Computed values

compound	symmetry	measured	functional	result
Y2TeSe	R-3m	-	r2SCAN+rVV10	formation enthalpy -1.81 eV/atom
CuAlSi2O6	C2/c	-	r²SCAN	hole self-trapping energy 1.05 eV; hole polaron level depth (ε_pol − E_VBM) 2.11 eV
Li2BaGeS4	I-42m	band gap 3.66 eV (tetragonal)	r²SCAN	theoretical VBM–CBM gap 2.58 eV
Na2GeSe3	Cmc2_1	-	r2SCAN+rVV10	V/N 28.3 Å³ per atom